{"formula": "Rh_3 cluster on the clean MgO(100) surface", "case": "unreacted with the surface", "xc": "r2SCAN+rVV10", "remark": "this method missed its lab check", "energy of the heaped or upright form less the flat-lying form [eV]": -0.07}
{"formula": "gaseous Hf(OEt)4⁻", "case": "doublet, anion of: tetraethoxohafnium", "xc": "ωB97X-D3(BJ)", "remark": "the ion is at best metastable", "vibrational zero-point energy [eV]": 7.578}
{"formula": "O vacancy with 2 N in place of 2 O beside it near the interface of amorphous Al2O3 on amorphous InGaZnO4", "case": "5.1 Å into the amorphous Al2O3 from interface 1", "xc": "DFT (r2SCAN)", "remark": "one site in one model; the glass itself may hold the carrier; includes a wider rearrangement of the stack; the same calculation in HSE06 missed its lab check", "E(+3/+2) − EV, with EV of amorphous InGaZnO4 [eV]": 0.98}
{"formula": "indium(III) phosphide (InP)", "sg": "No. 216", "case": "(110) antiphase boundary, after sliding sideways from the ideal structure", "xc": "HSE06 on r2SCAN geometries", "remark": "not checked against measurements", "fault energy per unit area [mJ/m²]": 469}
{"formula": "Ag on the Ni site at the Σ3 (112)[1-10] symmetric tilt grain boundary of CsCl-type NiAl", "case": "4.98 solute atoms per nm²", "xc": "LAK + Landauer transport", "remark": "the same calculation in r2SCAN missed its lab check on pure metals' clean boundaries; the solute changed the boundary's structure; may not be converged", "change in specific resistance relative to the clean grain boundary [fΩ m²]": 0.049, "AR [fΩ m²]": 0.355, "⟨R⟩, average electron reflection probability [%]": 27.1, "G/A (Landauer) [×10¹⁵ S/m²]": 0.7628}
{"formula": "gas-phase dissociative ionization e⁻ + ZnMe(CH2SiMe3) → ZnMe + CH2SiMe3⁺ (rearranged) + 2 e⁻", "xc": "ωB97M-V//ωB97X-D3(BJ)", "remark": "not checked against measurements", "thermochemical threshold at 0 K [eV]": 9.55}
{"formula": "an isolated pair of neutral Mg and Y atoms", "case": "lowest electronic state found, head-on collision, by centre-of-mass energy", "xc": "scalar-relativistic ωB97M-V", "remark": "not checked against measurements", "classical turning point at 1000 eV [Å]": 0.4956, "classical turning point at 3000 eV [Å]": 0.323}
{"formula": "gaseous Mo(PhEt)2", "case": "name: bis(ethylbenzene)molybdenum", "xc": "ωB97M-V without VV10//ωB97X-D3(BJ)", "remark": "not checked against measurements", "mean static electronic polarisability [Å^3]": 32.6}